the reaction TiCl4* + AlCl2* → AlCl3* + TiCl3* on Al-terminated Al3Ti(110) by RPBE//rev-vdW-DF2 -> transition-state energy relative to the separately adsorbed reactants 0.45 eV
gas-phase reaction GeH2Et2 → GeHEt2 + H by a collision-limit estimate on CCSD(T)//PBE0-D3(BJ) (remark: not checked against measurements) -> maximum possible log10 k∞ at 200 °C, k∞ in s⁻¹ -22.5, maximum possible log10 k∞ at 300 °C, k∞ in s⁻¹ -15.6, maximum possible log10 k∞ at 400 °C, k∞ in s⁻¹ -10.7
Ru(0001) (clean surface), reaction [C6H13S]* + Ru(tmm)(CO)3 → [C6H13S]Ru(tmm)(CO)2* + CO (Ru(tmm)(CO)3 = tricarbonyl(trimethylenemethane)ruthenium) at a full inhibitor layer of hexanethiol (bound by HexSH → C6H13S* + ½ H2; 5.7 per nm²), less one molecule per cell,, A = 1.57 nm², P = 10 Pa by transition-state theory on r2SCAN+rVV10 (remark: not checked against measurements; from a constrained structure, not a true saddle; with estimated vibrations) -> log10 of the pre-exponential factor for the reaction from the adsorbed state in s⁻¹ at 250 °C 12.5, log10 of the rate constant from the adsorbed state in s⁻¹ at 250 °C -10.4
2×1-reconstructed (100) face of silicon with one hydrogen atom chemisorbed on every dimer atom, band of the umbrella of CH3 bonded to C (3 modes per cell) at the reacting site after the step Si-H* + Hf(NEtMe)4 → Si-Hf(NEtMe)3* + HNEtMe, 1.2 nm² supercell by DFT (PBEsol) (remark: the product may have lower forms) -> intensity-weighted centroid of the harmonic frequencies 1325 cm⁻¹
a-SiO2 with a surface OH coverage of 4.1 per nm², reaction MoF6 → MoF5* + F* at a full inhibitor layer of ethanol (bound by EtOH + OH* → C2H5O* + H2O; 3.4 per nm²), 1.45 nm² surface unit cell by r2SCAN+rVV10 (remark: one patch of a glass that a learned potential made; the slab has a lower form) -> Bader charge on the reacting Si atom in the transition state 3.35 e, Bader charge on the reacting O atom in the transition state -1.56 e, Bader charge on the reacting Mo atom in the transition state 3.18 e, Bader charge on the reacting F atom in the transition state -0.68 e
HCN on the Co/Si-terminated (110) surface of CoSi2 by detailed balance with unit sticking on r2SCAN+rVV10//rev-vdW-DF2 (remark: the same calculation in rev-vdW-DF2 missed its lab check on binding energies) -> log10 k_des(200 °C) in s⁻¹ -0.9, log10 k_des(300 °C) in s⁻¹ 2.2, log10 k_des(400 °C) in s⁻¹ 4.4
bare W(110) slab, surface W atom (bonded to 10 W, and to Cl of the adsorbate; 0.1 Å above the adsorbate-free surface's top heavy atom) beside intact adsorbed SiMe3Cl, 0.88 nm⁻² coverage by PBEsol ΔSCF on r2SCAN+rVV10 geometries (remark: its lab check passed, but had no case like this; at best metastable, as a reacted form is lower) -> binding energy of the W 4f7/2 photoemission line (zero at the Fermi level, calibrated using one measured line) 31.30 eV, ΔE_B(W 4f7/2) relative to the substrate line -0.09 eV
gaseous Si(tBu)Cl3, name: (tert-butyl)trichlorosilane by ωB97M-V//ωB97X-D3(BJ) -> weight of Cl-centered 3p orbitals in the relaxed anion's excess-electron orbital 34 %, weight of Si-centered 3p orbitals in the relaxed anion's excess-electron orbital 31 %, weight of Si-centered 3s orbitals in the relaxed anion's excess-electron orbital 24 %, fraction of the relaxed anion's excess-electron orbital outside the occupied free-atom shells 4 %, r_rms of the extra electron's orbital in the relaxed anion 2.1 Å
the reaction CHNH2* → CNH2* + H* on Si-terminated NbSi2(10-12) by harmonic transition-state theory on r2SCAN+rVV10//rev-vdW-DF2 (remark: the same calculation in rev-vdW-DF2 missed its lab check on barriers; the surface itself rearranges) -> log10 k_f(200 °C) in s⁻¹ 5.6, log10 k_f(300 °C) in s⁻¹ 6.9, log10 k_f(400 °C) in s⁻¹ 7.9, log10 of the reverse reaction rate per site in s⁻¹ at unit coverages and 300 °C 5.5
C in place of one N atom in the top plane of the N-terminated ε-TaN(10-11) surface by r2SCAN+rVV10 on rescaled rev-vdW-DF2 geometries (remark: the same calculation in rev-vdW-DF2 missed its lab check on pure metals; reference state: run without spin, though it may be magnetic) -> energy change on moving the impurity to this site from an equivalent site 4.8 Å below the surface 0.89 eV
bare Ru(0001) versus amorphous SiO2 with 4.1 OH per nm², initial uptake of RuO4 after the inhibitor butylphosphonic acid (100 Pa; a full layer wherever it stays), precursor at 10 Pa by transition-state theory on optB88-vdW//r2SCAN+rVV10 (no better than guessing on published processes) (remark: r2SCAN+rVV10 missed its lab check on sticking probabilities; first steps on ideal surfaces, not a film's selectivity; one patch of a glass that a learned potential made; the limits are for a further step that takes 1 s or no time; the slab has a lower form; this approach missed its lab check on selectivity; uptake on Ru(0001) may be too low) -> lower bound on log10 of the ratio of uptake rates, Ru(0001) to SiO2, at 150 °C 1.7, log10(uptake rate on Ru(0001) / uptake rate on SiO2) at 150 °C, upper limit 9.3
dissociative attachment process e + AsO2Cl → O + AsOCl⁻ in the gas phase by PBE0-D3(BJ)//ωB97X-D3(BJ) (remark: not checked against measurements) -> thermochemical onset at 0 K 0.97 eV
bare C54-phase TiSi2(001), C atom (bonded to 2 O and C, and to Si of the surface) of intact adsorbed CF3COOH, 0.64 nm⁻² coverage by RPBE ΔSCF on r2SCAN+rVV10 geometries (remark: not checked against measurements; the thin slab distorts; the surface is metastable, as it has a lower form) -> C 1s XPS chemical shift vs. C bonded to 2 O and C in CF3COOH vapor with the adsorbate-free substrate's work function added -4.78 eV
Rh [Fm-3m], (553) surface, unreconstructed, vicinal to (111) by RPBE on rescaled PBEsol geometries (remark: not checked against measurements) -> E_vac − E_F 4.7 eV; vs experimental value: Rh (fcc, Fm-3m): work function 4.75 eV (polycrystal)
the reaction MoCl2* → MoCl* + Cl* on Mo/Si-terminated tetragonal MoSi2(110) by harmonic transition-state theory on RPBE//rev-vdW-DF2 -> log10 k_f(200 °C) in s⁻¹ 5.8, log10 k_f(300 °C) in s⁻¹ 7.0, log10 k_f(400 °C) in s⁻¹ 7.9, log10 of the reverse reaction rate per site in s⁻¹ at unit coverages and 300 °C 9.6
the gas-phase addition MoO2Cl2 + NH3 → MoO(NH2)(OH)Cl2 by ωB97X-D3(BJ) -> H–N distance in the product (broken bond) 4.12 Å, H–N Mayer bond order in the product (broken bond) 0.00, new Mo–N bond length in the product 1.91 Å, Mo–N Mayer bond order in the product (new bond) 1.28, new H–O bond length in the product 0.97 Å, H–O Mayer bond order in the product (new bond) 0.94
product adduct in the gas-phase ligand-exchange reaction of MoO2F2 with AlH(CH3)2 to give MoH(O)2F and Al(CH3)2F, spin singlet by ωB97M-V//ωB97X-D3(BJ) (remark: not checked against measurements) -> ΔH(298 K) relative to separated reactants -181.7 kJ mol⁻¹
Lu-doped rocksalt Al0.67Sc0.33N with 16.7% of the cation sites substituted, no applied stress, one SQS realization with cell contents Al24Sc16Lu8N48 by DFT (PBEsol) (remark: not checked against measurements) -> lattice parameter a 4.337 Å
GaP, C_P center, defect charge of -1 by DFT (PBEsol) -> on-site IFC of C (isotropic) 15.2 eV/Å²
amorphous In2O3, O atom (bonded to 3 In; to 4 In without the defect; 2.97 Å from the defect) at an O vacancy holding one H (charge +1; as H on metal; the missing O was bonded to 3 In; nearest metals In at 1.6 Å, In at 2.2 Å, In at 2.4 Å, In at 3.1 Å and In at 3.8 Å) by r2SCAN meta-GGA (remark: not checked against measurements; a learned potential made the glass; includes a lasting rearrangement of the glass; without the cell's charged background, about 0.2 eV higher per unit of positive charge; with the core hole its sign may differ) -> initial-state ΔBE(O 1s) vs. the O mean in the defect-free film -0.50 eV, initial-state oxygen 1s core-electron binding energy minus that of the same atom without the defect -0.42 eV
amorphous Si3N4 with surface densities of 4.3 NH2 and 4.3 NH per nm², reaction PH2(tBu) → C4H10P* + H* (by P-H scission, with the H going to the surface's N, opening one of the surface's Si-N bonds; PH2(tBu) = (tert-butyl)phosphine), A = 1.16 nm², P = 10 Pa by transition-state theory on rev-vdW-DF2//r2SCAN+rVV10 (remark: this method missed its lab check on sticking probabilities; its edge-sharing tetrahedra may be unusually reactive; one patch of a glass that a learned potential made; the slab has a lower form) -> Arrhenius parameter E_a for the rate constant from the adsorbed state at 250 °C 1.69 eV, log10 of the rate constant from the adsorbed state in s⁻¹ at 250 °C -4.9, log10(k_rev/s⁻¹) at 250 °C 4.9, log10 of the forward turnover frequency in s⁻¹ at 250 °C, neglecting the reverse reaction -13.3
wurtzite Al0.67Sc0.33N with 16.7% La on the cation sublattice, (0001) growth plane, +3% biaxial strain, disorder represented by a single quasi-random Al24Sc16La8N48 supercell by DFT-LDA (remark: the same calculation in r2SCAN+rVV10 missed its lab check) -> electronic dielectric constant in the basal plane 6.43, high-frequency relative permittivity ε_∞ along c 6.70
an isolated pair of neutral Ar and Ag atoms, lowest electronic state found, spin-unrestricted by scalar-relativistic r2SCAN -> net number of unpaired spins at a separation of 1.2 Å 1, net number of unpaired spins at a separation of 1.3 Å 1, net number of unpaired spins at a separation of 1.4 Å 1, net number of unpaired spins at a separation of 1.5 Å 1, net number of unpaired spins at a separation of 1.6 Å 1, net number of unpaired spins at a separation of 1.8 Å 1
RuAl(110) (clean surface), surface Al atom (bonded to 6 Ru and 2 Al, and to W of the adsorbate; 0.3 Å below the adsorbate-free surface's top heavy atom) beside intact adsorbed WCl5, 1.00 nm⁻² coverage by r2SCAN on r2SCAN+rVV10 geometries (remark: at best metastable, as a reacted form is lower) -> Al Bader charge (ground state) 1.77 e
transition state of the gas-phase protolysis WH2Cp2 + N2H4 → WH(NH2NH)Cp2 + H2, singlet-state reaction by ωB97X-D3(BJ) -> H···H distance (forming bond) 1.44 Å, MBO(H–H) for the bond being formed 0.32
monoclinic HfO2 [P21/c, monoclinic], W_i center, defect charge of +2 by r2SCAN meta-GGA (remark: such values missed their lab check) -> O 1s XPS binding energy shift from the pristine host (initial-state approximation, one atom 3.2 Å away from the defect center) 0.29 eV, O 1s XPS binding energy shift from the pristine host (initial-state approximation, one atom 4.1 Å away from the defect center) 0.64 eV
InAs, C_As center, charge state -1, free-carrier scattering neglected, defect concentration 1 × 10²⁰ cm⁻³ by r2SCAN + T-matrix and Boltzmann transport (remark: this method missed its lab check on dopants that give free carriers; the defect's scattering is probably a little low; the host's gap nearly or wholly closes in this functional) -> phonon thermal conductivity at room temperature with defect-induced force-constant changes but no mass difference 18.8 W/mK
a-InGaZnO4 cooled at a rate of 3 × 10¹² K/s, O atom (bonded to 2 Ga and 2 Zn; 2.86 Å from the defect) at an O vacancy (charge 0; the missing O was bonded to 2 Ga and 1 Zn; nearest metals Zn at 1.4 Å, Ga at 1.6 Å, Ga at 2.6 Å, Ga at 3.2 Å and Zn at 3.5 Å) by r2SCAN meta-GGA (remark: not checked against measurements; a learned potential made the glass; with the core hole its sign may differ) -> initial-state ΔBE(O 1s) vs. the O mean in the defect-free film 0.32 eV, initial-state oxygen 1s core-electron binding energy minus that of the same atom without the defect -0.07 eV
initially bare Pt(111), after adsorbing 15.0 O per nm², 0.80 nm² cell by r2SCAN+rVV10 (remark: a rebuilt layer, which a real surface needn't reach; from a provisional projection; r2SCAN+rVV10's magnetism here may be an artefact) -> mean ICOHP of the intact Pt–Pt back bonds before modification, for surface Pt bonded to 1 O of the added atoms -1.06 eV, back-bond strength as mean ICOHP after modification, intact Pt–Pt bonds of surface Pt bonded to 1 added O -0.96 eV
CH2NH2* → CH2NH* + H* on Mo(110) by rev-vdW-DF2 (remark: this method missed its lab check) -> intrinsic activation energy of the surface step, from the adsorbed reactant 0.88 eV
monolayer Ga2Se3 in the α-In2Se3 structure, biaxially strained by -4%, initialized in a polar state and then relaxed, six-coordinate metal layer above the four-coordinate one by r2SCAN meta-GGA (remark: not checked against measurements) -> VB edge position relative to E_vac on the upper side -5.998 eV, E_CBM w.r.t. the vacuum above the top surface -4.722 eV
gas-phase dissociative electron attachment e⁻ + InMe2(CF3) → InMe(CF3) + CH3⁻ by CCSD(T)//ωB97X-D3(BJ) (remark: not checked against measurements) -> thermochemical onset at 0 K 2.68 eV